First-principles data

When holes in Bi3AsTe3 (P21/m) is calculated with r2SCAN+SOC (remark: The undoped crystal's own electrons and holes change the coefficient by 10 μV/K or more up to 10²⁰ per cm³ at 300 K, up to 10²¹ at 600 K and up to 10²¹ at 900 K, and the second set's often at heavier doping and lower temperature too. Those values, of which some even have their sign reversed, hang on the overlap, and on giving electrons and holes the same relaxation time. r2SCAN can close a real gap. HSE06 gives these bands no gap), the Seebeck coefficient at 600 K (doping 1e+18 per cm³) is -96 μV/K, the Seebeck coefficient at 600 K (doping 1e+19 per cm³) is -94 μV/K, the Seebeck coefficient at 600 K (doping 1e+20 per cm³) is -69 μV/K and the Seebeck coefficient at 600 K (doping 1e+21 per cm³) is 81 μV/K.
When Y₂ScRuGa₃Ge₂ (Amm2, #38) is calculated with r2SCAN, the phonon-limited resistivity at 300 K is 72.0 μΩ cm.